1. Nb(110) slab, initially bare, with I surface coverage of 4.3 atoms per square nanometre, reaction HI(g) → I(surface) + 1/2 H2(g), 0.92 nm² cell: r2SCAN+rVV10 (remark: this method missed its lab check) cumulative average reaction energy up to this coverage, starting from zero -3.15 eV
2. H-terminated Ge(110) (one H per top Ge atom) with 8.8 H per nm² replaced by Br, reaction H(surface) + HBr(g) → Br(surface) + H2(g), 1.36 nm² cell: rev-vdW-DF2//r2SCAN+rVV10 (remark: r2SCAN+rVV10 missed its lab check on metals; a rebuilt layer, which a real surface needn't reach) cumulative average reaction energy up to this coverage, starting from zero -0.65 eV, mean ΔE_rxn from 6.6 nm⁻² up to this coverage -0.43 eV
3. Ag(111) slab, initially bare, with Br surface coverage of 6.9 atoms per square nanometre, reaction 1/2 Br2(g) → Br(surface), 0.86 nm² cell: r2SCAN+rVV10 (remark: this method missed its lab check; a rebuilt layer, which a real surface needn't reach) cumulative average reaction energy up to this coverage, starting from zero -1.69 eV, mean ΔE_rxn from 4.6 nm⁻² up to this coverage -1.11 eV
4. diamond(100)(2×1) + 2.0 Cl/nm², adsorbed on the bare symmetric-dimer surface, reaction 1/2 Cl2(g) → Cl(surface), 1.01 nm² cell: RPBE//r2SCAN+rVV10 (remark: r2SCAN+rVV10 missed its lab check on metals; r2SCAN+rVV10's magnetism here may be an artefact) cumulative average reaction energy up to this coverage, starting from zero -1.69 eV
5. initially bare InP(110), after adsorbing 2.7 Br per nm², reaction Br(g) → Br(surface), 1.47 nm² cell: HSE06//r2SCAN+rVV10 (remark: r2SCAN+rVV10 missed its lab check on metals; a rebuilt layer, which a real surface needn't reach) cumulative average reaction energy up to this coverage, starting from zero -2.70 eV
6. initially bare Al(100), after adsorbing 6.3 I per nm², reaction 1/2 I2(g) → I(surface), 1.27 nm² cell: RPBE//r2SCAN+rVV10 (remark: r2SCAN+rVV10 missed its lab check; a rebuilt layer, which a real surface needn't reach) cumulative average reaction energy up to this coverage, starting from zero -1.08 eV, mean ΔE_rxn from 3.1 nm⁻² up to this coverage -1.02 eV
7. Mo(100) slab, initially bare, with Br surface coverage of 10.1 atoms per square nanometre, reaction HBr(g) → Br(surface) + 1/2 H2(g), 0.79 nm² cell: r2SCAN+rVV10 (remark: this method missed its lab check; r2SCAN+rVV10's magnetism here may be an artefact) cumulative average reaction energy up to this coverage, starting from zero -2.12 eV
8. clean monoclinic WO3(001) surface after O-to-S exchange at 2.8 sites per nm², reaction O(surface) + H2S(g) → S(surface) + H2O(g), 1.08 nm² cell: r2SCAN+rVV10 (remark: not checked against measurements) cumulative average reaction energy up to this coverage, starting from zero 0.12 eV, mean ΔE_rxn from 1.8 nm⁻² up to this coverage 0.12 eV
9. β-phase Si3N4(10-10) with 4.5 nm⁻² NH2 and 4.5 nm⁻² NH, with 3.0 nm⁻² NH2 exchanged for Br, reaction NH2(surface) + 1/2 Br2(g) → Br(surface) + 1/2 N2(g) + H2(g), 1.32 nm² cell: rev-vdW-DF2//r2SCAN+rVV10 (remark: not checked against measurements) cumulative average reaction energy up to this coverage, starting from zero 0.33 eV
10. O/CoSi2(111) (Si-Co-Si trilayer termination) at 0.9 O nm⁻², from the clean surface, reaction H2O(g) → O(surface) + H2(g), 1.10 nm² cell: rev-vdW-DF2//r2SCAN+rVV10 (remark: not checked against measurements) cumulative average reaction energy up to this coverage, starting from zero -0.17 eV
11. Cl-for-NH2 exchanged GaN(10-10) at 2.0 per nm², with one NH2 on each top Ga and one H on each top N before the exchange, reaction NH2(surface) + 1/2 Cl2(g) → Cl(surface) + 1/2 N2(g) + H2(g), 0.99 nm² cell: r2SCAN+rVV10 (remark: not checked against measurements) cumulative average reaction energy up to this coverage, starting from zero -1.12 eV
12. initially bare NbN(100), after adsorbing 2.6 H per nm², reaction 1/2 H2(g) → H(surface), 0.78 nm² cell: rev-vdW-DF2//r2SCAN+rVV10 (remark: not checked against measurements) cumulative average reaction energy up to this coverage, starting from zero 0.06 eV, mean ΔE_rxn from 1.3 nm⁻² up to this coverage 0.08 eV
13. ZrN(100) + 7.2 F/nm² (adsorbed on the bare surface), reaction HF(g) → F(surface) + 1/2 H2(g), 0.84 nm² cell: rev-vdW-DF2//r2SCAN+rVV10 (remark: not checked against measurements) cumulative average reaction energy up to this coverage, starting from zero -1.94 eV
14. SrO-terminated tetragonal SrTiO3(001), hydroxylated and reconstructed, with bridging OH (two Sr each) and lattice OH, and Br in place of 5.0 OH per nm², reaction OH(surface) + 1/2 Br2(g) → Br(surface) + 1/2 O2(g) + 1/2 H2(g), 1.21 nm² cell: r2SCAN+rVV10 (remark: not checked against measurements; a rebuilt layer, which a real surface needn't reach) cumulative average reaction energy up to this coverage, starting from zero 1.10 eV
15. previously adsorbate-free noncrystalline Al2O3 surface in which 7.2 oxygen atoms per nm² have been exchanged for sulfur, reaction O(surface) + 1/2 S2(g) → S(surface) + 1/2 O2(g), 1.11 nm² cell: r2SCAN+rVV10 (remark: not checked against measurements; a rebuilt layer, which a real surface needn't reach; one patch of a glass that a learned potential made) cumulative average reaction energy up to this coverage, starting from zero 2.32 eV
16. low quartz SiO2(0001) with 9.7 F per square nanometre plus 2.8 adsorbed HF per square nanometre, reaction HF(g) → HF(surface, split or whole), 1.44 nm² cell: HSE06//r2SCAN+rVV10 (remark: not checked against measurements; a rebuilt layer, which a real surface needn't reach) cumulative average reaction energy up to this coverage, starting from zero -0.43 eV, mean ΔE_rxn from 1.4 nm⁻² up to this coverage -0.48 eV